{"formula": "Sr2Cu4BiAs3", "sg": "P-4m2", "xc": "r²SCAN", "elastic constant (C11) [GPa]": 111, "elastic constant (C12) [GPa]": 61.3, "elastic constant (C13) [GPa]": 55.2, "elastic constant (C33) [GPa]": 119, "elastic constant (C44) [GPa]": 21.6, "elastic constant (C66) [GPa]": 34.1}
{"formula": "Ni2ZnAl", "sg": "Fm-3m", "xc": "r²SCAN", "colour CIELAB (L*)": 76, "colour CIELAB (a*)": -1, "colour CIELAB (b*)": 16, "colour CIELAB (C*)": 16}
{"formula": "orthorhombic V12Sn3Sb", "sg": "Pmmm, no. 47", "xc": "r²SCAN", "mean Bader basin volume (V) [Å³]": 13.0, "mean Bader basin volume (Sn) [Å³]": 22.7, "mean Bader basin volume (Sb) [Å³]": 23.2}
{"formula": "tetragonal LaFeRuGe2", "sg": "I-4m2, no. 119", "xc": "r²SCAN", "quadrupole coupling size (Ge) [MHz]": 40.6, "highest NQR line (Ge) [MHz]": 6.76}
{"formula": "hexagonal Y2Ag2GeSi", "sg": "P-6m2, no. 187", "xc": "r²SCAN", "density [g/cm³]": 6.51}
{"formula": "tetragonal HfNb2Sn", "sg": "P4/mmm, no. 123", "xc": "r²SCAN", "field gradient Vzz (Hf) [×10²¹ V/m²]": -27.5, "field gradient's asymmetry (Hf)": 0.00, "quadrupole coupling size (Hf) [MHz]": 2241, "highest NQR line (Hf) [MHz]": 480, "field gradient Vzz (Nb) [×10²¹ V/m²]": -6.31, "field gradient's asymmetry (Nb)": 0.74}
{"formula": "anapaite (Ca2Fe(PO4)2·4H2O)", "xc": "HSE06", "calculated band gap [eV]": 4.46}
{"formula": "orthorhombic LaMg10Ag2", "sg": "Fmmm, no. 69", "xc": "r²SCAN", "formation energy [eV/atom]": -0.13}
{"formula": "tetragonal CaNi2Al9", "sg": "I4_1/amd, no. 141", "xc": "r²SCAN", "formation energy [eV/atom]": -0.34}
{"formula": "InCSO3F3", "sg": "P-1", "xc": "r²SCAN+rVV10", "mean Bader charge (In) [e]": 0.92, "mean Bader charge (C) [e]": 1.86, "mean Bader charge (S) [e]": 3.45, "mean Bader charge (O) [e]": -1.40, "mean Bader charge (F) [e]": -0.67}
{"formula": "tetragonal Pd4Zn2GaGe", "sg": "P4/mmm, no. 123", "xc": "r²SCAN", "remark": "metallic, and in good metals electrons carry most of the heat", "bulk over shear modulus": 4.94, "longitudinal sound speed [km/s]": 4.43, "transverse sound speed [km/s]": 1.77, "mean sound speed [km/s]": 2.00, "Debye temperature [K]": 245, "minimum lattice thermal conductivity [W/(m K)]": 0.75}
{"formula": "monoclinic PbSe2", "sg": "C2/m, no. 12", "xc": "r²SCAN+rVV10", "gap slope with pressure [meV/GPa]": 58.0, "calculated gap slope with log volume [eV]": -1.43, "calculated least direct gap slope with log volume [eV]": -1.68, "hydrostatic bulk modulus [GPa]": 24.7}